Calculated properties

Crystal	Space group	Case	Theory	Remark	Surface energy [J/m2]
HfH2TeO6	P1	(01-1) surface	r²SCAN+D4	may be polar	1.09